At the the Boltzmann equation for a metal (r²SCAN, scaled by Ziman's formula, with PBEsol's spin-orbit correction) level, Ta3Mo (space group Immm) shows a ρ_ph(77 K) from Ziman's formula (r2SCAN, with any SOC correction) of 2.57 uOhm cm.
According to the Boltzmann equation for a metal (r²SCAN, scaled by Ziman's formula, with PBEsol's spin-orbit correction), Hf3ZrN4 (space group Pm-3m) (spin-orbit: if heavy) has a ρ_ph(77 K) from Ziman's formula (r2SCAN, with any SOC correction) of 2.05 uOhm cm.
According to the Boltzmann equation for a metal (r²SCAN, scaled by Ziman's formula, with PBEsol's spin-orbit correction), Th2C (space group R-3m) has a ρ_ph(77 K) from Ziman's formula (r2SCAN, with any SOC correction) of 9.07 uOhm cm.
According to the Boltzmann equation for a metal (r²SCAN, scaled by Ziman's formula, with PBEsol's spin-orbit correction), Ba10Sb4O3 (space group I4/mmm) has a ρ_ph(77 K) from Ziman's formula (r2SCAN, with any SOC correction) of 23.78 uOhm cm.
According to the Boltzmann equation for a metal (r²SCAN, scaled by Ziman's formula, with PBEsol's spin-orbit correction), Ta3W2Os (space group P-3m1) (spin-orbit: if heavy) has a ρ_ph(77 K) from Ziman's formula (r2SCAN, with any SOC correction) of 1.18 uOhm cm.
At the the Boltzmann equation for a metal (r²SCAN, scaled by Ziman's formula, with PBEsol's spin-orbit correction) level, Ir3Zn (space group P63/mmc) (spin-orbit: if heavy) shows a ρ_ph(77 K) from Ziman's formula (r2SCAN, with any SOC correction) of 31.43 uOhm cm.
At the the Boltzmann equation for a metal (r²SCAN, scaled by Ziman's formula, with PBEsol's spin-orbit correction) level, HfVSi (space group P4/nmm) shows a ρ_ph(77 K) from Ziman's formula (r2SCAN, with any SOC correction) of 1.54 uOhm cm.
At the the Boltzmann equation for a metal (r²SCAN, scaled by Ziman's formula, with PBEsol's spin-orbit correction) level, ScHf3 (space group Cmcm) (spin-orbit: if heavy) shows a ρ_ph(77 K) from Ziman's formula (r2SCAN, with any SOC correction) of 7.37 uOhm cm.
According to the Boltzmann equation for a metal (r²SCAN, scaled by Ziman's formula, with PBEsol's spin-orbit correction), HfTiCN (space group R3m) has a ρ_ph(77 K) from Ziman's formula (r2SCAN, with any SOC correction) of 1.05 uOhm cm.
According to the Boltzmann equation for a metal (r²SCAN, scaled by Ziman's formula, with PBEsol's spin-orbit correction), ordered ZrSn0.5Si1.5 (space group Pmmn) has a ρ_ph(77 K) from Ziman's formula (r2SCAN, with any SOC correction) of 3.26 uOhm cm.
At the the Boltzmann equation for a metal (r²SCAN, scaled by Ziman's formula, with PBEsol's spin-orbit correction) level, Ca5Ni2Sb (space group I4/mcm) shows a ρ_ph(77 K) from Ziman's formula (r2SCAN, with any SOC correction) of 12.38 uOhm cm.
At the the Boltzmann equation for a metal (r²SCAN, scaled by Ziman's formula, with PBEsol's spin-orbit correction) level, LaSnO (space group P4/nmm) shows a ρ_ph(77 K) from Ziman's formula (r2SCAN, with any SOC correction) of 10.57 uOhm cm.